Simulation summary

MgNiPdIn (F-43m); r²SCAN; second-order elastic constant C11: 137 GPa; second-order elastic constant C12: 114 GPa; second-order elastic constant C44: 72.8 GPa
CsBiZnF6 (P-31c); r²SCAN; electron effective mass: 1.10 m₀
Ni3Al2B2 (Cmmm); r²SCAN; L*: 71; color coordinate a*: -3; color parameter b*: -2; C*ab: 3
Ge3Se4 (C2/m); r²SCAN; interband imaginary permittivity ε″ at 0.5 eV: 28; interband imaginary permittivity ε″ at 0.75 eV: 20; interband imaginary permittivity ε″ at 1 eV: 16; interband imaginary permittivity ε″ at 1.25 eV: 8.3; interband imaginary permittivity ε″ at 1.5 eV: 7.2; interband imaginary permittivity ε″ at 2 eV: 11
LuOsB2 (Pnma); r²SCAN; plasma energy: 1.91 eV; root-mean-square Fermi velocity: 2.23 ×10⁵ m/s; bulk resistivity × electron mean free path: 32.9 ×10⁻¹⁶ Ω m²; smallest intraband plasma frequency: 1.86 eV; max. plasma freq.: 1.98 eV; resistivity scaling figure of merit ρλ for the best axis: 32.0 ×10⁻¹⁶ Ω m²
Y2MgRhO6 (P21/c); r²SCAN; maximum local spin magnetic moment μ_spin within a sphere: 0.50 Bohr magnetons; energy of the lowest competing magnetic order relative to the lowest altermagnetic order: -6.6 meV per magnetic atom
La5InSn2 (I4/mcm); r²SCAN; shortest In–In bond length: 3.21 Å; shortest La–La bond length: 3.21 Å; nearest-neighbour bond length d(La–Sn): 3.32 Å
Er5Si3 (P63/mcm); r²SCAN; interband imaginary permittivity ε″ at 3 eV: 12; interband imaginary permittivity ε″ at 5 eV: 9.0
LiZr2(AsO4)3 (R-3c); r²SCAN shifted to the HSE06 gap; n(E ⊥ c) at 589 nm: 1.74; refractive index at 589 nm for light polarized along c: 1.73
BaZrP2 (R-3m); r²SCAN+rVV10 (remark: metallic, and in good metals electrons carry most of the heat); B/G ratio: 1.62; vl: 5.37 km/s; shear wave velocity: 3.12 km/s; Debye velocity: 3.46 km/s; Debye temp.: 354 K; lower limit of lattice thermal conductivity: 0.76 W/m·K
Rb4GaBr7 (C2); r²SCAN with spin–orbit coupling; r2SCAN band gap with spin-orbit coupling: 2.93 eV
V2CoNi9 (P4/mmm); r²SCAN; atomic volume: 11 Å³/atom